Calculations on an Ag substitutional on Zn (site 3 of 3) in AlZn4Ca2Ge3 [#115] (1 out of 16) with DFT (PBEsol) yield a substitutional energy of -0.1 eV.
With rVV10, we obtain for Zn2Pt2RhIrSc2 [#115] (remark: doubtful: it includes the strain energy of another functional's geometry) an enthalpy of mixing ΔH_mix from the F-43m end members ScRhPtZn and ScIrPtZn of -0.792 meV per atom.